LDA gives orthorhombic InY₂La in Pmm2, No. 25 an E_f of -0.26 eV per atom.